First-principles data

indium at the coincidence-lattice interface of rhodium (111) with the aluminum-terminated (0001) face of α-phase Al<sub>2</sub>O<sub>3</sub>, minimum-energy site, areal solute density 1/0.75 nm⁻², commensurate 3:1 surface cells, θ = 30°, ε(Al<sub>2</sub>O<sub>3</sub>) = -2.2%, -2.2% / DFT-r2SCAN (remark: an idealized interface, with no sites tried inside the Al2O3; a lower structure may exist; a lower, rearranged form isn't counted; the host has moments that may be an artifact) / shortest In-Rh distance from the solute: 2.73 Å / Bader partial charge of the In impurity atom: 0.85 e / Voronoi polyhedral volume of the In solute atom: 14.6 Å3